Relaxed structures from a DFT study of Ru(CH2CHCHCH2)(PhEt) adsorbed on Ru(10-15) precovered with 5.9 O per nm²

They can include metastable forms and reference structures, such as a clean host or a free molecule. Learned potentials proposed many of the starting structures, and made any amorphous part.

A slab (C12H16O10Ru101), relaxed in rev-vdW-DF2 with the first 50 atoms held:
139
Lattice="14.2115 0 0 -6.4626 11.9131 0 0 0 25" pbc="T T F"
Ru 7.378 0.919 6
Ru 6.086 3.301 6
Ru 4.793 5.684 6
Ru 3.501 8.067 6
Ru 2.208 10.449 6
Ru 0.273 0.148 6.134
Ru -1.02 2.53 6.134
Ru -2.312 4.913 6.134
Ru -3.605 7.296 6.134
Ru -4.897 9.678 6.134
Ru 4.793 1.058 6.803
Ru 3.501 3.441 6.803
Ru 2.208 5.824 6.803
Ru 0.916 8.206 6.803
Ru -0.377 10.589 6.803
Ru 11.899 0.287 6.937
Ru 10.607 2.67 6.937
Ru 9.314 5.053 6.937
Ru 8.022 7.435 6.937
Ru 6.729 9.818 6.937
Ru 2.208 1.198 7.607
Ru 0.916 3.581 7.607
Ru -0.377 5.963 7.607
Ru -1.669 8.346 7.607
Ru -2.962 10.729 7.607
Ru 9.314 0.427 7.741
Ru 8.022 2.81 7.741
Ru 6.729 5.192 7.741
Ru 5.437 7.575 7.741
Ru 4.144 9.957 7.741
Ru -0.377 1.338 8.411
Ru -1.669 3.72 8.411
Ru -2.962 6.103 8.411
Ru -4.254 8.485 8.411
Ru -5.547 10.868 8.411
Ru 6.729 0.567 8.544
Ru 5.437 2.949 8.544
Ru 4.144 5.332 8.544
Ru 2.852 7.714 8.544
Ru 1.559 10.097 8.544
Ru 11.25 1.477 9.214
Ru 9.957 3.86 9.214
Ru 8.665 6.242 9.214
Ru 7.372 8.625 9.214
Ru 6.08 11.008 9.214
Ru 4.144 0.706 9.348
Ru 2.852 3.089 9.348
Ru 1.559 5.471 9.348
Ru 0.267 7.854 9.348
Ru -1.026 10.237 9.348
Ru 8.675 1.614 9.998
Ru 7.363 3.989 10.005
Ru 6.101 6.406 10.023
Ru 4.783 8.759 9.972
Ru 3.516 11.142 10.018
Ru 1.551 0.831 10.109
Ru 0.261 3.225 10.116
Ru -1.024 5.621 10.143
Ru -2.336 7.986 10.094
Ru -3.611 10.395 10.158
Ru 6.062 1.759 10.812
Ru 4.752 4.111 10.821
Ru 3.493 6.532 10.813
Ru 2.199 8.9 10.811
Ru 0.879 11.268 10.826
Ru 13.173 0.966 10.935
Ru 11.886 3.379 10.941
Ru 10.587 5.751 10.929
Ru 9.286 8.112 10.948
Ru 8.036 10.529 10.92
Ru 3.525 1.929 11.645
Ru 2.161 4.283 11.601
Ru 0.936 6.648 11.638
Ru -0.383 9.055 11.644
Ru -1.67 11.445 11.625
Ru 10.584 1.102 11.684
Ru 9.289 3.475 11.717
Ru 7.979 5.875 11.7
Ru 6.736 8.25 11.737
Ru 5.412 10.68 11.748
Ru 0.766 2.105 12.391
Ru -0.426 4.44 12.422
Ru -3.016 9.173 12.36
Ru 8.01 1.244 12.459
Ru 6.742 3.655 12.512
Ru 5.458 5.96 12.458
Ru -1.712 6.691 12.47
Ru 2.812 10.868 12.451
Ru -4.251 11.492 12.466
Ru 4.07 8.369 12.599
Ru 11.273 4.589 13.145
Ru 8.723 9.33 13.129
O 2.414 1.425 13.235
Ru 12.56 2.126 13.151
Ru 9.792 6.967 13.218
O 5.774 9.29 13.181
Ru 7.349 11.763 13.17
Ru 2.899 6.269 13.317
O -1.423 8.513 13.289
Ru 1.689 8.551 13.321
Ru 5.559 1.465 13.372
Ru 4.219 3.848 13.366
Ru 0.357 11.016 13.37
Ru 8.778 4.636 14.035
O -1.264 5.413 14.001
O -5.299 11.026 14.165
H 9.497 1.855 14.274
O 3.286 7.931 14.433
H 6.435 6.484 14.646
O 0.955 9.689 14.642
H 11.159 0.219 14.651
O 6.167 0.263 14.746
O 4.731 2.583 14.704
O 3.45 5.039 14.665
C 12.119 0.713 14.831
C 8.38 7.502 14.806
H 7.839 8.485 14.835
C 9.648 2.776 14.872
C 7.487 6.329 14.937
C 11.09 3.038 15.11
H 12.872 0.05 15.297
C 12.144 2.076 15.268
C 9.704 7.42 15.363
H -3.913 8.308 15.585
H 11.32 3.949 15.671
H -1.175 2.431 15.797
H 9.055 2.668 15.794
H 5.876 4.27 15.849
C 7.753 5.303 15.892
C 10.093 6.155 15.879
C 9.133 5.174 16.233
H -3.072 6.012 16.159
C 6.673 4.511 16.567
H 7.082 3.547 16.914
H 9.437 4.362 16.895
H 5.612 6.227 17.399
C 6.072 5.29 17.747
H 5.288 4.692 18.232
H 6.836 5.538 18.499

A slab (C12H16O10Ru101), relaxed in rev-vdW-DF2 with the first 50 atoms held:
139
Lattice="14.2115 0 0 -6.4626 11.9131 0 0 0 25" pbc="T T F"
Ru 7.378 0.919 6
Ru 6.086 3.301 6
Ru 4.793 5.684 6
Ru 3.501 8.067 6
Ru 2.208 10.449 6
Ru 0.273 0.148 6.134
Ru -1.02 2.53 6.134
Ru -2.312 4.913 6.134
Ru -3.605 7.296 6.134
Ru -4.897 9.678 6.134
Ru 4.793 1.058 6.803
Ru 3.501 3.441 6.803
Ru 2.208 5.824 6.803
Ru 0.916 8.206 6.803
Ru -0.377 10.589 6.803
Ru 11.899 0.287 6.937
Ru 10.607 2.67 6.937
Ru 9.314 5.053 6.937
Ru 8.022 7.435 6.937
Ru 6.729 9.818 6.937
Ru 2.208 1.198 7.607
Ru 0.916 3.581 7.607
Ru -0.377 5.963 7.607
Ru -1.669 8.346 7.607
Ru -2.962 10.729 7.607
Ru 9.314 0.427 7.741
Ru 8.022 2.81 7.741
Ru 6.729 5.192 7.741
Ru 5.437 7.575 7.741
Ru 4.144 9.957 7.741
Ru -0.377 1.338 8.411
Ru -1.669 3.72 8.411
Ru -2.962 6.103 8.411
Ru -4.254 8.485 8.411
Ru -5.547 10.868 8.411
Ru 6.729 0.567 8.544
Ru 5.437 2.949 8.544
Ru 4.144 5.332 8.544
Ru 2.852 7.714 8.544
Ru 1.559 10.097 8.544
Ru 11.25 1.477 9.214
Ru 9.957 3.86 9.214
Ru 8.665 6.242 9.214
Ru 7.372 8.625 9.214
Ru 6.08 11.008 9.214
Ru 4.144 0.706 9.348
Ru 2.852 3.089 9.348
Ru 1.559 5.471 9.348
Ru 0.267 7.854 9.348
Ru -1.026 10.237 9.348
Ru 8.671 1.623 10.004
Ru 7.364 3.991 9.985
Ru 6.083 6.381 10.012
Ru 4.793 8.771 10.005
Ru 3.503 11.147 10.001
Ru 1.577 0.848 10.14
Ru 0.268 3.229 10.123
Ru -1.028 5.627 10.147
Ru -2.325 7.974 10.115
Ru -3.606 10.39 10.12
Ru 6.084 1.764 10.798
Ru 4.775 4.127 10.815
Ru 3.487 6.516 10.802
Ru 2.184 8.899 10.813
Ru 0.9 11.283 10.796
Ru 13.165 0.971 10.92
Ru 10.572 5.737 10.94
Ru 7.991 10.516 10.907
Ru 11.89 3.368 10.964
Ru 9.313 8.099 10.956
Ru 3.458 1.895 11.612
Ru 2.18 4.271 11.639
Ru 0.914 6.641 11.63
Ru 10.595 1.146 11.697
Ru 9.318 3.474 11.727
Ru 8 5.916 11.674
Ru 6.715 8.24 11.687
Ru -0.37 9.03 11.65
Ru -1.686 11.461 11.663
Ru 5.424 10.645 11.857
Ru -0.375 4.445 12.315
Ru 0.933 2.097 12.357
Ru -1.711 6.72 12.447
Ru -3.009 9.196 12.354
Ru -4.218 11.521 12.38
Ru 7.97 1.218 12.529
Ru 6.748 3.722 12.504
Ru 5.394 6.034 12.463
Ru 4.14 8.465 12.499
Ru 2.93 10.76 12.472
Ru 8.666 9.335 13.082
Ru 12.553 2.198 13.178
Ru 11.174 4.434 13.245
Ru 7.453 11.749 13.164
Ru 5.57 1.405 13.325
Ru 9.788 6.99 13.341
O -1.426 8.525 13.294
Ru 0.352 11.044 13.321
Ru 4.209 3.78 13.352
Ru 2.91 6.193 13.357
Ru 1.623 8.549 13.356
O 4.51 10.153 13.612
O 0.069 1.617 14.052
Ru 8.492 4.733 14.057
O -2.696 6.191 14.111
O -5.105 11.009 14.097
O 7.223 0.824 14.388
H 6.392 6.525 14.633
H 7.654 8.567 14.622
O 0.795 9.75 14.621
O 4.768 2.482 14.663
O 3.419 4.899 14.689
O 2.042 7.251 14.699
H 10.721 0.879 14.832
H 9.173 2.213 14.768
C 8.273 7.629 14.8
C 11.699 1.333 14.995
C 7.441 6.429 14.962
C 11.814 2.718 15.283
C 9.311 3.181 15.259
C 10.702 3.646 15.301
H 12.448 0.663 15.426
C 9.473 7.742 15.572
H -4.208 8.695 15.607
H -1.471 3.077 15.744
H 6.038 4.151 15.779
H 10.898 4.537 15.905
C 7.706 5.508 16.036
H 8.778 3.193 16.216
C 6.583 4.659 16.589
C 9.758 6.772 16.576
C 8.88 5.745 16.828
H 5.113 6.267 16.778
H 7.007 3.861 17.222
H -3.549 6.888 17.175
C 5.594 5.502 17.406
H 9.077 5.066 17.663
H 4.797 4.862 17.809
H 6.098 6.008 18.244

A slab (C12H16O10Ru101), relaxed in rev-vdW-DF2 with the first 50 atoms held:
139
Lattice="14.2115 0 0 -6.4626 11.9131 0 0 0 25" pbc="T T F"
Ru 7.378 0.919 6
Ru 6.086 3.301 6
Ru 4.793 5.684 6
Ru 3.501 8.067 6
Ru 2.208 10.449 6
Ru 0.273 0.148 6.134
Ru -1.02 2.53 6.134
Ru -2.312 4.913 6.134
Ru -3.605 7.296 6.134
Ru -4.897 9.678 6.134
Ru 4.793 1.058 6.803
Ru 3.501 3.441 6.803
Ru 2.208 5.824 6.803
Ru 0.916 8.206 6.803
Ru -0.377 10.589 6.803
Ru 11.899 0.287 6.937
Ru 10.607 2.67 6.937
Ru 9.314 5.053 6.937
Ru 8.022 7.435 6.937
Ru 6.729 9.818 6.937
Ru 2.208 1.198 7.607
Ru 0.916 3.581 7.607
Ru -0.377 5.963 7.607
Ru -1.669 8.346 7.607
Ru -2.962 10.729 7.607
Ru 9.314 0.427 7.741
Ru 8.022 2.81 7.741
Ru 6.729 5.192 7.741
Ru 5.437 7.575 7.741
Ru 4.144 9.957 7.741
Ru -0.377 1.338 8.411
Ru -1.669 3.72 8.411
Ru -2.962 6.103 8.411
Ru -4.254 8.485 8.411
Ru -5.547 10.868 8.411
Ru 6.729 0.567 8.544
Ru 5.437 2.949 8.544
Ru 4.144 5.332 8.544
Ru 2.852 7.714 8.544
Ru 1.559 10.097 8.544
Ru 11.25 1.477 9.214
Ru 9.957 3.86 9.214
Ru 8.665 6.242 9.214
Ru 7.372 8.625 9.214
Ru 6.08 11.008 9.214
Ru 4.144 0.706 9.348
Ru 2.852 3.089 9.348
Ru 1.559 5.471 9.348
Ru 0.267 7.854 9.348
Ru -1.026 10.237 9.348
Ru 8.673 1.614 9.984
Ru 7.373 3.989 10.011
Ru 6.089 6.383 10.011
Ru 4.793 8.763 10
Ru 3.503 11.153 10.007
Ru 1.548 0.83 10.112
Ru 0.268 3.221 10.119
Ru -1.022 5.624 10.142
Ru -2.339 7.987 10.096
Ru -3.614 10.394 10.153
Ru 6.073 1.763 10.811
Ru 4.761 4.12 10.823
Ru 3.485 6.507 10.801
Ru 2.168 8.893 10.811
Ru 0.89 11.281 10.801
Ru 13.177 0.975 10.928
Ru 11.89 3.372 10.937
Ru 10.577 5.746 10.937
Ru 9.3 8.114 10.944
Ru 8.001 10.512 10.924
Ru 3.502 1.922 11.637
Ru 2.175 4.314 11.628
Ru 0.947 6.655 11.611
Ru -0.374 9.035 11.648
Ru 10.584 1.138 11.682
Ru 9.289 3.463 11.731
Ru 7.984 5.875 11.702
Ru 6.718 8.239 11.695
Ru -1.672 11.439 11.664
Ru 5.375 10.623 11.819
Ru 0.781 2.104 12.396
Ru -0.419 4.45 12.407
Ru -3.015 9.17 12.356
Ru 7.978 1.216 12.529
Ru 6.758 3.709 12.501
Ru 5.398 6.032 12.457
Ru -1.718 6.681 12.462
Ru 4.132 8.457 12.495
Ru 2.918 10.749 12.468
Ru -4.286 11.476 12.461
Ru 12.588 2.139 13.137
Ru 8.649 9.313 13.112
O 2.413 1.404 13.237
Ru 11.293 4.585 13.162
Ru 9.801 6.974 13.227
Ru 7.321 11.731 13.157
Ru 5.598 1.402 13.331
O -1.43 8.492 13.284
Ru 0.352 11.042 13.332
Ru 4.246 3.839 13.362
Ru 2.927 6.214 13.362
Ru 1.62 8.555 13.359
O 4.505 10.144 13.606
Ru 8.81 4.648 14.049
O -1.246 5.421 13.995
O -5.329 10.998 14.162
H 9.662 1.927 14.342
O 7.247 0.819 14.392
O 4.811 2.51 14.645
O 0.764 9.737 14.626
O 3.544 4.985 14.719
H 6.457 6.459 14.653
O 2.06 7.268 14.704
H 11.236 0.332 14.769
C 8.374 7.528 14.793
H 7.796 8.496 14.799
C 12.204 0.828 14.879
C 9.792 2.85 14.921
C 7.51 6.338 14.952
C 11.206 3.154 15.18
H 12.982 0.169 15.31
C 12.278 2.202 15.279
C 9.693 7.501 15.372
H -3.949 8.413 15.557
H 11.429 4.066 15.743
H -1.016 2.56 15.757
H 9.145 2.785 15.81
H 5.994 4.193 15.844
C 7.81 5.331 15.912
C 10.119 6.271 15.925
H -3.047 6.171 16.226
C 9.195 5.248 16.253
C 6.756 4.495 16.578
H 9.524 4.45 16.919
H 7.21 3.566 16.96
H 5.572 6.164 17.338
C 6.077 5.265 17.721
H 5.315 4.633 18.198
H 6.804 5.574 18.487

A slab (C12H16O10Ru101), relaxed in rev-vdW-DF2 with the first 50 atoms held:
139
Lattice="14.2115 0 0 -6.4626 11.9131 0 0 0 25" pbc="T T F"
Ru 7.378 0.919 6
Ru 6.086 3.301 6
Ru 4.793 5.684 6
Ru 3.501 8.067 6
Ru 2.208 10.449 6
Ru 0.273 0.148 6.134
Ru -1.02 2.53 6.134
Ru -2.312 4.913 6.134
Ru -3.605 7.296 6.134
Ru -4.897 9.678 6.134
Ru 4.793 1.058 6.803
Ru 3.501 3.441 6.803
Ru 2.208 5.824 6.803
Ru 0.916 8.206 6.803
Ru -0.377 10.589 6.803
Ru 11.899 0.287 6.937
Ru 10.607 2.67 6.937
Ru 9.314 5.053 6.937
Ru 8.022 7.435 6.937
Ru 6.729 9.818 6.937
Ru 2.208 1.198 7.607
Ru 0.916 3.581 7.607
Ru -0.377 5.963 7.607
Ru -1.669 8.346 7.607
Ru -2.962 10.729 7.607
Ru 9.314 0.427 7.741
Ru 8.022 2.81 7.741
Ru 6.729 5.192 7.741
Ru 5.437 7.575 7.741
Ru 4.144 9.957 7.741
Ru -0.377 1.338 8.411
Ru -1.669 3.72 8.411
Ru -2.962 6.103 8.411
Ru -4.254 8.485 8.411
Ru -5.547 10.868 8.411
Ru 6.729 0.567 8.544
Ru 5.437 2.949 8.544
Ru 4.144 5.332 8.544
Ru 2.852 7.714 8.544
Ru 1.559 10.097 8.544
Ru 11.25 1.477 9.214
Ru 9.957 3.86 9.214
Ru 8.665 6.242 9.214
Ru 7.372 8.625 9.214
Ru 6.08 11.008 9.214
Ru 4.144 0.706 9.348
Ru 2.852 3.089 9.348
Ru 1.559 5.471 9.348
Ru 0.267 7.854 9.348
Ru -1.026 10.237 9.348
Ru 8.677 1.615 9.994
Ru 7.364 3.989 10.005
Ru 6.098 6.408 10.018
Ru 4.783 8.762 9.976
Ru 3.519 11.146 10.012
Ru 1.567 0.825 10.107
Ru 0.262 3.237 10.115
Ru -1.031 5.623 10.14
Ru -2.334 7.987 10.097
Ru -3.607 10.395 10.161
Ru 6.054 1.755 10.822
Ru 4.755 4.123 10.813
Ru 3.497 6.527 10.791
Ru 2.195 8.893 10.82
Ru 0.881 11.268 10.825
Ru 13.166 0.963 10.94
Ru 10.588 5.749 10.92
Ru 9.285 8.114 10.945
Ru 8.037 10.531 10.919
Ru 11.889 3.38 10.954
Ru 3.514 1.918 11.637
Ru 2.181 4.298 11.619
Ru 0.926 6.635 11.616
Ru -0.376 9.05 11.639
Ru -1.666 11.444 11.621
Ru 10.572 1.103 11.698
Ru 9.283 3.481 11.718
Ru 7.974 5.88 11.703
Ru 6.737 8.251 11.741
Ru 5.411 10.683 11.736
Ru 0.779 2.111 12.4
Ru -3.011 9.172 12.361
Ru 2.818 10.864 12.446
Ru 8.018 1.24 12.457
Ru 6.746 3.648 12.503
Ru 5.429 5.959 12.471
Ru -1.717 6.676 12.459
Ru -4.255 11.494 12.459
Ru -0.41 4.409 12.604
Ru 4.071 8.355 12.606
Ru 11.221 4.606 13.136
Ru 8.725 9.333 13.123
O 2.47 1.397 13.24
Ru 12.581 2.133 13.198
Ru 2.905 6.234 13.241
Ru 9.804 6.967 13.204
O 5.761 9.296 13.173
Ru 7.362 11.73 13.178
Ru 4.18 3.915 13.311
O -1.414 8.503 13.279
Ru 1.685 8.572 13.341
Ru 5.577 1.442 13.389
Ru 0.367 11.008 13.376
O 0.077 3.068 14.006
Ru 8.765 4.646 14.024
O -1.371 5.484 14.046
H 9.325 1.807 14.232
O -5.273 11.028 14.172
H 11.02 0.086 14.438
O 3.27 7.781 14.428
O 4.637 2.721 14.611
C 11.962 0.564 14.718
H 6.481 6.544 14.665
O 1.003 9.708 14.674
O 6.183 0.285 14.76
C 9.513 2.727 14.831
C 8.447 7.515 14.828
H 7.939 8.515 14.885
C 7.527 6.367 14.96
C 10.964 2.894 15.096
H 6.227 11.773 15.172
C 11.966 1.885 15.259
C 9.78 7.384 15.356
H -3.806 8.251 15.574
H 11.232 3.785 15.673
H 8.916 2.626 15.753
H 12.836 2.18 15.855
H 5.852 4.389 15.871
C 7.775 5.321 15.898
C 10.137 6.102 15.862
H -3.028 5.921 16.116
C 9.154 5.151 16.228
C 6.682 4.55 16.575
H 7.049 3.549 16.856
H 9.44 4.321 16.876
H 5.759 6.275 17.545
C 6.169 5.292 17.819
H 5.369 4.714 18.303
H 6.973 5.449 18.552

A slab (O10Ru100), relaxed in rev-vdW-DF2 with the first 50 atoms held:
110
Lattice="14.2115 0 0 -6.4626 11.9131 0 0 0 25" pbc="T T F"
Ru 7.378 0.919 6
Ru 6.086 3.301 6
Ru 4.793 5.684 6
Ru 3.501 8.067 6
Ru 2.208 10.449 6
Ru 0.273 0.148 6.134
Ru -1.02 2.53 6.134
Ru -2.312 4.913 6.134
Ru -3.605 7.296 6.134
Ru -4.897 9.678 6.134
Ru 4.793 1.058 6.803
Ru 3.501 3.441 6.803
Ru 2.208 5.824 6.803
Ru 0.916 8.206 6.803
Ru -0.377 10.589 6.803
Ru 11.899 0.287 6.937
Ru 10.607 2.67 6.937
Ru 9.314 5.053 6.937
Ru 8.022 7.435 6.937
Ru 6.729 9.818 6.937
Ru 2.208 1.198 7.607
Ru 0.916 3.581 7.607
Ru -0.377 5.963 7.607
Ru -1.669 8.346 7.607
Ru -2.962 10.729 7.607
Ru 9.314 0.427 7.741
Ru 8.022 2.81 7.741
Ru 6.729 5.192 7.741
Ru 5.437 7.575 7.741
Ru 4.144 9.957 7.741
Ru -0.377 1.338 8.411
Ru -1.669 3.72 8.411
Ru -2.962 6.103 8.411
Ru -4.254 8.485 8.411
Ru -5.547 10.868 8.411
Ru 6.729 0.567 8.544
Ru 5.437 2.949 8.544
Ru 4.144 5.332 8.544
Ru 2.852 7.714 8.544
Ru 1.559 10.097 8.544
Ru 11.25 1.477 9.214
Ru 9.957 3.86 9.214
Ru 8.665 6.242 9.214
Ru 7.372 8.625 9.214
Ru 6.08 11.008 9.214
Ru 4.144 0.706 9.348
Ru 2.852 3.089 9.348
Ru 1.559 5.471 9.348
Ru 0.267 7.854 9.348
Ru -1.026 10.237 9.348
Ru 8.682 1.622 10.012
Ru 7.374 4.004 10.008
Ru 6.101 6.405 10.021
Ru 4.784 8.761 9.965
Ru 3.522 11.149 10.023
Ru 1.548 0.826 10.11
Ru 0.269 3.227 10.119
Ru -1.024 5.621 10.132
Ru -2.333 7.99 10.093
Ru -3.617 10.388 10.168
Ru 6.065 1.749 10.809
Ru 4.752 4.117 10.827
Ru 3.49 6.532 10.808
Ru 2.197 8.898 10.812
Ru 0.877 11.274 10.821
Ru 13.173 0.976 10.931
Ru 11.889 3.353 10.911
Ru 10.599 5.75 10.918
Ru 9.287 8.138 10.915
Ru 8.032 10.52 10.909
Ru 3.523 1.922 11.65
Ru 2.17 4.28 11.596
Ru 0.943 6.647 11.637
Ru -0.381 9.054 11.639
Ru -1.672 11.437 11.627
Ru 10.582 1.103 11.732
Ru 9.266 3.484 11.75
Ru 7.97 5.876 11.745
Ru 6.747 8.25 11.764
Ru 5.414 10.682 11.762
Ru 0.775 2.098 12.397
Ru -0.449 4.426 12.405
Ru -3.038 9.159 12.38
Ru 8.023 1.259 12.46
Ru 6.71 3.662 12.461
Ru 5.472 5.957 12.454
Ru -1.709 6.677 12.456
Ru 2.808 10.871 12.453
Ru -4.26 11.49 12.474
Ru 4.079 8.382 12.604
Ru 12.58 2.121 13.092
Ru 11.287 4.567 13.064
Ru 9.799 6.935 13.084
O 2.418 1.412 13.244
O 5.791 9.305 13.19
Ru 8.756 9.251 13.153
Ru 7.313 11.785 13.161
Ru 2.896 6.279 13.312
O -1.433 8.485 13.272
Ru 1.692 8.549 13.316
Ru 5.559 1.454 13.353
Ru 4.22 3.864 13.367
Ru 0.361 11.012 13.364
O -1.328 5.354 14.003
O -5.392 10.981 14.129
O 3.289 7.939 14.423
O 3.42 5.039 14.649
O 0.958 9.687 14.632
O 6.168 0.258 14.729
O 4.785 2.608 14.681
